DFT results

Zn3Cs2Se4 (Ibam) by r2SCAN+rVV10 => electron effective mass 0.23 m0
C12H17OP (P21) by r2SCAN+rVV10 => electron effective mass 7.30 m0
TaLi6RbO6 (R-3m) by r2SCAN => electron effective mass 3.40 m0
Cr4MnCdSe8 (F-43m) by r2SCAN => electron effective mass 0.62 m0